HfO2 (space group P42/nmc), Sn on Hf's site by r²SCAN → QTAIM charge of the Sn atom with the defect in the 0 charge state 2.56 e, QTAIM charge of the Sn atom with the defect in the -2 charge state 1.54 e
a-InGaZnO (In:Ga:Zn = 3:1:1), Zn atom (bonded to 4 O; 3.82 Å from the defect) at an O vacancy holding one H (charge +1; as H on metal; the missing O was bonded to 3 In and 1 Ga; nearest metals Ga at 1.7 Å, In at 2.3 Å, In at 2.6 Å, In at 2.7 Å and In at 3.3 Å) by LAK on r²SCAN geometries (remark: such values missed their lab check; a learned potential made the glass) → electric quadrupole interaction constant C_Q(⁶⁷Zn) -28.8 MHz
β-silicon nitride, point defect Ta$_{\mathrm{i}}$, charge +1, spin 1, about S6 symmetry, nucleus: Ta with 6 N at 2.40 to 2.41 Å, part of the defect and with the most spin by HSE (remark: transition-metal guests' couplings missed their lab check; much of the isotropic part may be the PAW potential's error; the PAW potential made test molecules' isotropic parts too large; the orbital term is left out, and may be large; the isotropic part lacks core polarization; in a test radical the isotropic part was over 25% off the all-electron value) → isotropic hyperfine coupling constant of ¹⁸¹Ta 621 MHz
Mn-substituted Pbca HfO$_2$ (antipolar orthorhombic), Mn/(all cations) = 6.25%, compensating O vacancy site fraction = 3.12%, stress-free, one quasi-random Hf30Mn2O62 cell by r²SCAN+rVV10 → cell volume per cation 32.95 Å³, total spin moment of the supercell, FM-initialized 10 μB
a-InGaZnO (In:Ga:Zn = 3:2:1), O atom (bonded to 2 In and 1 Ga at 1.90 to 2.13 Å), defect-free, quenched sample 1 by HSE06 on r²SCAN geometries (remark: such values missed their lab check; a learned potential made the glass) → ¹⁷O C_Q 4.78 MHz
Si substitution for Sc at the coincidence-lattice interface between Al$_3$Sc(111) and O-terminated α-quartz SiO$_2$(0001), one solute atom per 0.87 nm², matched at 3:4 surface cells, rotated by 30°, SiO2 strained by 1.7% and 1.7% by GGA-PBEsol (remark: not checked against measurements; an idealized interface, with no sites tried inside the SiO2; the partner has distorted; a lower structure may exist; the solute relaxes over 1 Å off that site) → E$_{seg}$ at the most stable segregation site, relative to a substitutional site in bulk Al$_3$Sc (negative if bound) -1.50 eV
an adlayer of NiCp on Al/Ni-terminated NiAl(110), 1.64 nm² cell by rev-vdW-DF2 → work function at a coverage of 4.3 per nm² 4.12 eV, mean Bader charge per adsorbate at 4.3 per nm² -0.60 e
bare TiN(100), ordered monolayer of the amine C8H19N (R-NH2 → RNH2*, R = octyl), 4.48 molecules per nm², 2 per cell by r²SCAN+rVV10 on rev-vdW-DF2 geometries (remark: this kind of calculation missed its lab check; such changes were mostly too negative) → work function shift relative to the uncoated surface -1.63 eV
SrTiO$_3$/CaHfO$_3$ superlattice (perovskite structure, (110) orientation), 1 and 1 cation planes in turn, stress-free, space group Ccc2, pseudocubic axes a ≤ b by GGA-PBEsol (remark: not checked against measurements; the cell is polar, so this may be a frozen ferroelectric's response; omits the quantum motion that keeps real SrTiO3 non-polar) → ionic contribution to the polarization based on formal charges 26.2 μC/cm2
the gas-phase reaction [CaF2]2 → 2 CaF2 by ωB97M-V//PBE0-D3(BJ) (remark: not checked against measurements) → enthalpy of dissociation at 298 K 269.3 kJ mol⁻¹, reaction Gibbs energy, Δ$_r$G, at T = 298 K and p = 1 bar 216 kJ mol⁻¹, reaction Gibbs energy, Δ$_r$G, at T = 500 K and p = 1 bar 180 kJ mol⁻¹, reaction Gibbs energy, Δ$_r$G, at T = 700 K and p = 1 bar 147 kJ mol⁻¹
O-deficient site (V_O) with added F close to the a-SiO$_2$/a-InGaZnO$_4$ interface, 1.3 Å into the amorphous InGaZnO4 from interface 1 by HISS (remark: one site in one model; a lower structure may be missing; not checked against measurements) → energy change on passivation, atoms exchanged with F$_2$ molecules, Fermi level at midgap of amorphous InGaZnO$_4$ (negative if exothermic) -3.24 eV, DFT reaction energy of HF passivation with 1/2 H$_2$ by-product, E$_F$ at mid-gap in amorphous InGaZnO$_4$ (negative values exothermic) -0.20 eV
SiI$_4$ on Si-terminated NiSi$_2$(111) by rev-vdW-DF2 (remark: an adsorbate has partly split) → change in zero-point energy upon adsorption -0.02 eV, Bader charge on the adsorbate (net) -0.69 e, ΔΦ (after minus before adsorption) at one adsorbate per 1.15 nm² 0.31 eV, highest-frequency harmonic mode of the adsorbate 311 cm^-1
the reaction MoO(C2H5)Cl2* → MoO(C2H4)Cl2* + H* on Mo(110) by r²SCAN+rVV10//rev-vdW-DF2 (remark: this method puts whole depositions too far uphill) → reaction energy with each species adsorbed separately -0.79 eV
a 3-atom Rh cluster on Ru(0001), with a quarter layer of O in hcp hollows (2×2), lowest form found, unreacted with the surface by r²SCAN+rVV10 (remark: this method missed its lab check; rests on an intact structure that is metastable against reacting with the surface; the slab's magnetism may be an artefact) → E/atom above the bulk metal 1.19 eV, per-atom atomisation energy of the adsorbed cluster into gas-phase atoms, leaving the clean slab 4.60 eV
thermal ALD of Ni2Si on Ni-terminated δ-Ni2Si(100) (axes b < a < c) from Ni(tmeda)Cl2, then SiCl4, then H2, doses: 10 Pa for 2 s then 100 Pa for 10 s then 100 Pa for 10 s, with 5 s purges, tmeda: tetramethylethylenediamine by a mean-field microkinetic model on r²SCAN+rVV10//rev-vdW-DF2 (worse than guessing on published processes) (remark: this model missed its lab check; growth from the precursor alone may be false; the model has no sink for the precursor's carbon, so any that stays limits growth; the precursor may be bound too weakly, as this method favours another spin; self-limited growth, off the film's composition; the outcome rests on a by-product's vapour pressure, which is very unsure) → net growth per cycle (GPC) of Ni at 400 °C 2.5 atoms/nm², net growth per cycle (GPC) of Si at 400 °C 0.36 atoms/nm²
crystalline InP (F-43m) containing 6.25 Ge_P impurities per hundred P sites (1.2×10²¹ cm⁻³), periodic array of neutral dopants, at the undoped r2SCAN+rVV10 lattice, no spin-orbit coupling by LAK on r²SCAN geometries (remark: not checked against measurements) → depth of the Fermi level below the VBM 0.194 eV, energy difference between the conduction band edge and the Fermi level (E$_c$ − E$_F$) 1.626 eV